| Compound | Symmetry | System | Theory | Remark | Result |
|---|---|---|---|---|---|
| RuVO4(1 0 0) surface | No. 65 | 6.5 Å thick | optB88-vdW | - | vacuum work function 5.30 eV |
| antifluorite Rb2Te | Fm-3m | Se substituting for Te, 1 in 8 | PBE | doubtful: it includes the strain energy of another functional's geometry | energy of substitution -0.10 eV |
| NbMoB4 | No. 47 | neutral Nb-site vacancy, calculated in a cell of 24 atoms | PBEsol | - | density of states N(E) averaged over approximately EF ± 0.4 eV 0.357 states/eV per atom |
| ordered In0.5Al0.5N | No. 26 | Ge-for-In substitution, 1 in every 8, with +0.8% equibiaxial strain parallel to (001) in the ordered crystal's frame | PBE | - | a-axis length 3.348 Å; b lattice parameter 5.863 Å; cell length c 5.369 Å; mean distance between the dopant and its 4 nearest neighbours 1.953 Å; volumetric strain based on volume per atom -0.541 % |
| TaSnSe4 | P2/m | sheet, 4 layers | PET-OMat-S (machine-learned potential) | doubtful: it includes the strain energy of another functional's geometry | cleavage energy -0.09 J/m² |
| ordered PtSe0.75S0.75Te0.5 | - | freestanding sheet | PBE | doubtful: it includes the strain energy of another functional's geometry | mixing energy relative to isostructural Pt2Se3Te and Pt2S3Te sheets 1.188 meV atom⁻¹ |
| Ga2Al2N3As | P3m1 | neutral Ga vacancy (next to 1 N), 32-atom cell, from the pure elements | PET-OMat-S (machine-learned potential) | - | defect formation energy -1.92 eV |
| In3PAs2 | No. 25 | Ge-for-P substitution, 1 of 4 replaced | SCAN | - | calculated gap between the highest occupied and lowest unoccupied levels 0.000 eV |
| BiVP2Br2 | Pm | sheet, 2 layers | HSEsol | doubtful: this k-mesh is coarse for a metal | vacuum work function 6.16 eV |
| tetragonal WSi2 | I4/mmm | (110) surface, 11.4 Å film | PBEsol | - | mean distance to the closest neighbouring atom 2.536 Å; film thickness (nucleus to nucleus) 9.143 Å; shortest interatomic distance 2.495 Å |
| Al4PAs2Sb | Cmmm | - | PET-OMat-S (machine-learned potential) | - | bulk elastic modulus 76 GPa |
| ordered In0.5Ga0.5S0.5Se0.5 | - | Pb-for-In substitution in a sheet, 1 of 9 replaced | PBE+D3 | doubtful: the moment doesn't fit the electron count, so bands are partly filled on this k-mesh | net magnetic moment of the simulation cell (spin only) 0.504 μB; largest atomic spin magnetic moment 0.160 μB |